With r²SCAN+rVV10, we obtain for rock salt GaN with Sc on 33.3% of the cation sites (stress-free, one quasi-random Ga32Sc16N48 cell) (remark: this method missed its lab check) an energy relative to the wurtzite phase of 352.8 meV per formula unit. Calculations on the reaction cyclo[C(CH3)(O)CHCHCHCH]* → (MeCp)* + O* on Ir(111) with optB88-vdW//rev-vdW-DF2 (remark: the same calculation in rev-vdW-DF2 missed its lab check) yield an activation barrier from the adsorbed reactant of 0.90 eV. Calculations on adsorbed CHNH on Al/Co-terminated CoAl(110) with rev-vdW-DF2 yield a N-H bond length within the adsorbate of 1.03 Å. Calculations on F-43m 3C-SiC with 1.56% Sb occupancy of the C site (7.6×10²⁰ cm⁻³) (neutral dopants arranged periodically, fixed undoped r2SCAN cell, without spin-orbit interaction) with DFT-r2SCAN (remark: not checked against measurements) yield a Fermi level above the conduction band edge (undoped host with as many electrons in jellium) of 0.422 eV. With LDA on r²SCAN+rVV10 geometries, we obtain for Y_Al substitutional defect at the 180° DW on (21-30) in wz-AlN (IDB* with kinks every 2½ cells, wall stepping by motion of these kinks, -2% biaxial strain perpendicular to the polar axis, charge state 0, one defect per 81 Å² of wall area) (remark: not checked against measurements; a deeper place may be missing) a binding energy to the wall (positive if they attract) of 0.066 eV. Calculations on the second transition state in the aqueous cleavage of the Sn-O bond of Sn(OH)3-OSn(OH)3 (a cluster model of SnO2) by acetic acid (3 further explicit waters, etchant at 1 mol/L, a path on which the metal first binds the new group; at this point: Sn-O forms and Sn-O breaks) with B3LYP-D4/C-PCM yield a Sn-O distance (bond to the leaving group) of 2.880 Å, a magnitude of the imaginary frequency of 104 cm-1, a Sn-O distance (forming bond) of 2.257 Å and an angle between the forming bond and the bond to the leaving group of 152 degrees. Calculations on interstitial Mg in rutile germanium(IV) oxide in #136 (best-case growth conditions for incorporation, μ_Mg = -3.58 eV with the elemental standard state as zero) with r²SCAN with HSE06 band edges (remark: a lower state may be missing; not checked against measurements) yield a formation energy with Fermi level at valence band top (charge +2) of -1.74 eV and a formation energy with Fermi level in mid gap of 2.02 eV. With r²SCAN with HSE06 band edges + a polaron self-interaction correction, we obtain for Sc on Hf's site in HfO2 in Pca21 (remark: a charge may not be stable; this method missed its lab check on levels) a zero phonon line (electron capture at charge 0) of 5.19 eV, a relaxation energy (electron capture at charge 0) of 1.17 eV, a mean phonon energy (electron capture at charge 0) of 52 meV, a lower bound on the Huang Rhys factor (electron capture at charge 0) of 22.6, a classical barrier to nonradiative capture (electron capture at charge 0) of 3.47 eV and an emission width at 300 K (electron capture at charge 0) of 0.66 eV. Calculations on Ti on Zr's site next to a vacancy of Zr in monoclinic ZrO2 in P21/c (in its lowest form at each charge) with DFT-r2SCAN (remark: not checked against measurements) yield a relaxation volume (charge -4, Fermi level at the valence band top) of 8.5 Å³, a relaxation volume (charge -4, Fermi level at the conduction band bottom) of 8.0 Å³, a slope of the formation energy with tensile biaxial strain in the (001) plane (charge -4, Fermi level at the valence band top) of -160 meV/% and a slope of the formation energy with tensile strain under uniaxial stress along [100] (charge -4, Fermi level at the valence band top) of -186 meV/%. Calculations on the reaction H2(g) + CH3* → H* + CH4(g) (exchange with a surface group; the molecule's H atom bonds to the surface group's C atom, and the rest of the molecule stays on the surface) at a surface Ga atom on otherwise clean GaN(10-10) (a neighbouring N bears H, 1.32 nm² cell) with HSE06-D3(BJ)//r²SCAN+rVV10 (remark: not checked against measurements) yield an adsorption energy before reaction (negative if bound) of -0.18 eV, a reaction energy (from the separated reactants to the separated products) of 0.39 eV, a reaction energy (from the separated reactants to the adsorbed products, before desorption) of 0.05 eV and a desorption energy of the gaseous product of 0.34 eV. Calculations on the Si vacancy in cobalt disilicide in #225 with PBEsol + defect scattering theory (remark: not checked against measurements) yield a residual resistivity in the dilute limit of 19.3 μΩ cm per at.%. With DFT-r2SCAN, we obtain for a freestanding 1.71 nm (0001) film of elemental ruthenium in #194 (8 layers of atoms, upper face decorated with ordered nitrogen adatoms (7.9 nm⁻²), J ∥ [1-100], T = 300 K) (remark: not checked against measurements) a ballistic conductance per width of 28.4 G₀/nm, a ballistic conductance per cross-sectional area of 1.29 ×10¹⁵ S/m², a ratio to the bulk's ballistic conductance per area of 0.917, a ratio to the bulk's conductivity (at the same constant relaxation time) of 0.644 and a ratio to the clean film's ballistic conductance (along the same crystal direction) of 0.862. Calculations on the product complex of the gas-phase ligand exchange SiH2Cl2 + Al(N(CH3)2)3 → SiHCl2N(CH3)2 + AlH(N(CH3)2)2 (spin singlet) with PBE0-D3(BJ)//ωB97X-D3(BJ) (remark: not checked against measurements) yield an enthalpy at 298 K relative to the separated reactants of -95.7 kJ/mol. With transition-state theory on optB88-vdW//r²SCAN+rVV10, we obtain for the reaction Ru(dmbd)(CO)3 → Ru(dmbd)(CO)2* + CO (Ru(dmbd)(CO)3 = tricarbonyl(2,3-dimethylbutadiene)ruthenium) at a full inhibitor layer of acetylacetone (enol) (bound by Hacac + NH2* → C5H7O2* + NH3; 3.4 per nm²), less one molecule per cell, on amorphous Si3N4 with 4.3 NH2 and 4.3 NH per nm² (1.16 nm² cell, gas at 10 Pa) (remark: not checked against measurements; a higher saddle may lie on the way; a spectator ligand has slipped on or left its metal; from a constrained structure, not a true saddle; its edge-sharing tetrahedra may be unusually reactive; one patch of a glass that a learned potential made; the constraint may raise the top; the slab has a lower form; the true top may be higher; with estimated vibrations) a log10 of the rate constant of the reaction from the adsorbed state in s⁻¹ (250 °C) of -21.9. Calculations on the (465) surface of Rh in Fm-3m (unreconstructed, vicinal to (111)) with RPBE on rescaled PBEsol geometries (remark: not checked against measurements) yield a surface energy of 2.00 J/m². Calculations on the aqueous cleavage of the Si-O bond of Si(OH)3-OGa(OH)2(H2O) (a cluster model of a silicate of Ga) by HF with H3O⁺ (3 further explicit waters, etchant at 1 mol/L, its parts already together, associative path) with r²SCAN-D4/SMD//B3LYP-D4 (remark: this method missed its lab check; includes the metal's uptake of water; the metal may hold too few waters; forms with a further bridge, which can be much lower, were left out) yield a Gibbs energy of the third intermediate relative to the separated reactants (adduct, 25 °C) of -3.6 kJ/mol, a Gibbs energy of the fourth intermediate relative to the separated reactants (adduct, 25 °C) of -15.0 kJ/mol, a Gibbs energy of the fifth transition state relative to the separated reactants (Si-O breaks, 25 °C) of -0.8 kJ/mol and a Gibbs energy of the product complex relative to the separated reactants (25 °C) of -32.6 kJ/mol. Calculations on the gas-phase dissociative electron attachment e⁻ + BH2(tBu) → BH2⁻ + tBu with r²SCAN-D4//ωB97X-D3(BJ) (remark: not checked against measurements; a ground state's spin is unsure) yield a thermochemical threshold energy at 0 K of 3.20 eV. Calculations on a C atom (bonded to 2 H, O and C) of intact adsorbed EtOH on Mo(110), with half a layer of O in threefold hollows (2×1) (coverage 0.89 per nm²) with r²SCAN+rVV10 yield a bond length C-H of 1.09 Å, a bond length C-O of 1.47 Å, a bond length C-C of 1.50 Å and a height above the adsorbate-free surface's top heavy atom of 2.0 Å. With scalar-relativistic r²SCAN, we obtain for an isolated neutral Cu–Y atom pair (lowest electronic state identified) a highest occupied orbital energy (0.25 Å apart) of -4.46 eV, a highest occupied orbital energy (0.3 Å apart) of -4.68 eV, a highest occupied orbital energy (0.35 Å apart) of -5.66 eV, a highest occupied orbital energy (0.4 Å apart) of -6.18 eV, a highest occupied orbital energy (0.45 Å apart) of -4.37 eV and a highest occupied orbital energy (0.5 Å apart) of -3.26 eV. Calculations on Ta in Im-3m (in tension along [211], other stresses relaxed) with DFT-PBEsol (remark: the same calculation in r2SCAN missed its lab check) yield an ideal tensile strength (first peak of the true stress) of 16.3 GPa. Calculations on the reaction AsH2C(CH3)3(g) → AsHC(CH3)3* + H* (dissociative adsorption; AsHC(CH3)3 goes to the Si atom and H to the Ge atom) at the two atoms of one dimer (bare Si and bare Ge) on 2×1 reconstruction of the clean Si(001) surface (surface cell area 2.36 nm²) with rev-vdW-DF2//r²SCAN+rVV10 (remark: r2SCAN+rVV10 missed its lab check on barriers) yield an activation barrier (from the adsorbed state) of 0.70 eV, a transition-state energy (relative to the separated reactants) of -0.67 eV and a reverse barrier of 1.20 eV. With scalar-relativistic Hartree-Fock, we obtain for an isolated neutral K–Kr atom pair (lowest-energy electronic solution found, head-on encounter, energy as ECM) (remark: not checked against measurements) a distance of closest approach (at 1 eV) of 2.606 Å, a distance of closest approach (at 3 eV) of 2.249 Å, a distance of closest approach (at 10 eV) of 1.866 Å, a distance of closest approach (at 30 eV) of 1.503 Å, a distance of closest approach (at 100 eV) of 1.103 Å and a distance of closest approach (at 300 eV) of 0.809 Å. With HSE06 on r²SCAN geometries, we obtain for an O atom (bonded to 4 In; 2.93 Å from the defect) at an O vacancy holding one H (charge -1; as H on metal; the missing O was bonded to 3 In; nearest metals In at 1.8 Å, In at 1.9 Å, In at 2.2 Å, In at 3.5 Å and In at 3.5 Å) in amorphous In2O3 (remark: such values missed their lab check; a learned potential made the glass; it may ionize in a larger cell; metals trap two of the electrons, and in HSE06 such forms are almost never as stable as charge +1) a quadrupole coupling C_Q of ¹⁷O of -1.06 MHz. With rev-vdW-DF2, we obtain for fluorite-type nickel disilicide a shortest Ni-Si distance of 2.354 Å and a shortest Si-Si distance of 2.719 Å. Calculations on Hf0.5Zr0.5O2 (polar orthorhombic, Pca2_1) co-doped with La on 3.12% and Ga on 3.12% of cation sites, with charge-compensating vacancies on 1.56% of the O sublattice (zero stress, single Hf15Zr15LaGaO63 SQS, single domain, axis 1 ∥ long axis, axis 3 ∥ P (fluorite reference)) with r²SCAN+rVV10 yield a clamped-ion piezoelectric constant e33 of 0.56 C/m², an internal-strain part of the piezoelectric constant e33 of -2.25 C/m² and a clamped-ion elastic constant C33 of 420 GPa. With optB88-vdW//rev-vdW-DF2, we obtain for CH2CHCHCCH2 on (010)-oriented NiSi with a mixed Ni/Si terminating layer (crystal axes chosen so that b < a < c) (remark: the same calculation in rev-vdW-DF2 missed its lab check) an adsorption energy (negative if bound) of -3.27 eV and a formation energy (against CH4(g) and H2(g)) of 3.82 eV. With BEEF-vdW on rev-vdW-DF2 geometries, we obtain for an ordered monolayer of the silanetriol C6H7F9O3Si (O-H* + R-Si(OH)3 → O-Si(OH)2R* + H2O, R = 1H,1H,2H,2H-perfluorohexyl) on α-quartz SiO2(0001) with 9.7 geminal silanols per nm² (remark: this kind of calculation missed its lab check; the silanes aren't cross-linked) a packing density with the lowest energy per molecule (out of 2.44 and 3.25) of 2.44 molecules/nm². Calculations on Os2LuSi2 in #139 (r²SCAN geometry) with PBEsol + Boltzmann transport with a constant mean free path (remark: the same calculation in r2SCAN missed its lab check) yield an ordinary weak-field Hall coefficient at 295 K (negative if electron-like) (field along a) of 1.52 ×10⁻¹⁰ m³/C, an ordinary weak-field Hall coefficient at 295 K (negative if electron-like) (field along c) of 2.49 ×10⁻¹⁰ m³/C and an ordinary weak-field Hall coefficient at 295 K (negative if electron-like) (averaged over directions) of 1.84 ×10⁻¹⁰ m³/C. With ωB97M-V//ωB97X-D3(BJ), we obtain for gaseous MoCpMe⁻ (doublet, anion of: (cyclopentadienyl)(methyl)molybdenum) an electronic energy of the sextet relative to the doublet of 0.20 eV and an electronic energy of the quartet relative to the doublet of 0.49 eV. Calculations on aqueous complex formation ([Hf(OH)2(H2O)6]^2+ + NH2OH = [Hf(NH2O)(OH)(H2O)5]^2+ + 2 H2O) (ligand, in any protonation state: hydroxylamine) with PBE0-D3(BJ)/SMD//B3LYP-D4 with 12 explicit outer waters (remark: not checked against measurements, and ωB97M-V/SMD's mean absolute error on binding constants is 1.8 log units) yield a log10 of the equilibrium constant at 25 °C of 6.8. With transition-state theory on optB88-vdW//r²SCAN+rVV10, we obtain for the reaction [C5H13O2Si]* + Ru(tmm)(CO)3 → [C5H13O2Si]Ru(tmm)(CO)2* + CO (Ru(tmm)(CO)3 = tricarbonyl(trimethylenemethane)ruthenium) at a full inhibitor layer of trimethoxy(propyl)silane (bound by Si(nPr)(OMe)3 + H* → SiC5H13O2* + CH4O; 1.6 per nm²), less one molecule per cell, on amorphous Ta2O5 with 4.7 OH/nm² (1.27 nm² periodic slab, gas held at 10 Pa) (remark: not checked against measurements; an unconfirmed saddle; one patch of a glass that a learned potential made; the slab has a lower form; with estimated vibrations) a log10 of the net rate per site in s⁻¹, ignoring competing reactions (150 °C) of -14.7, a log10 of the net rate per site in s⁻¹, ignoring competing reactions (250 °C) of -12.0 and a log10 of the net rate per site in s⁻¹, ignoring competing reactions (350 °C) of -10.2. Calculations on Al migration by the vacancy mechanism in ZrB2 in P6/mmm (on Zr's site, paired with a vacancy of Zr) with RPBE on r²SCAN geometries (remark: not checked against measurements; may not be converged with the cell's size) yield a solute-vacancy binding energy (positive if they attract) of 0.04 eV.